{"formula": "AlN3Ti2", "sg": "No. 139", "xc": "r2SCAN", "density [g/cm³]": 4.99, "energy above competing phases [meV/atom]": 136, "cohesive energy [eV/atom]": 6.26, "states at Fermi level [per eV per atom]": 0.27}
{"formula": "Ge2Mg2O7Sr", "sg": "No. 63", "xc": "r2SCAN", "density [g/cm³]": 3.76, "energy above competing phases [meV/atom]": 46, "cohesive energy [eV/atom]": 5.24}
{"formula": "BKO4Si", "sg": "No. 33", "xc": "r2SCAN", "density [g/cm³]": 2.81, "energy above competing phases [meV/atom]": -1, "cohesive energy [eV/atom]": 6.04}
{"formula": "AgCsTe", "sg": "No. 198", "xc": "r²SCAN+rVV10", "density [g/cm³]": 5.53, "cohesive energy [eV/atom]": 2.89}
{"formula": "AlCl6CuHg", "sg": "No. 5", "xc": "r²SCAN+D4", "density [g/cm³]": 3.62, "energy above competing phases [meV/atom]": 29}
{"formula": "BCFY4", "sg": "No. 166", "xc": "PBEsol", "density [g/cm³]": 4.91, "states at Fermi level [per eV per atom]": 0.45}
{"formula": "PRhZr", "sg": "No. 62", "xc": "r2SCAN", "density [g/cm³]": 8.15, "energy above competing phases [meV/atom]": -199, "cohesive energy [eV/atom]": 6.23, "states at Fermi level [per eV per atom]": 0.08}
{"formula": "tantalum phosphide (TaP)", "sg": "No. 194", "xc": "r2SCAN", "density [g/cm³]": 11.22, "energy above competing phases [meV/atom]": 104, "cohesive energy [eV/atom]": 6.60, "states at Fermi level [per eV per atom]": 0.40, "expt.": "TaP (NbAs type, I41md): density 10.9 g/cm³"}